Simulation summary

ferroelectric orthorhombic (Pca2_1) Hf0.5Zr0.5O2(001) sandwiched between short-circuited Si-terminated MoSi2(001) electrodes, 8 cation planes thick, ordered alloy, tetragonal MoSi2 strained to fit the film, abrupt single-domain model, polarization counted from cubic fluorite, polarized from bottom to top, with one O moved from the film's outermost layer into the electrode at the bottom interface, one per 53 Å², neutral cell | PBEsol with a finer k-mesh on r2SCAN+rVV10 geometries (remark: not checked against measurements; an unfinished lab check has two electrodes in the wrong order) | E(O moved into electrode) − E(O on its original site): 3.41 eV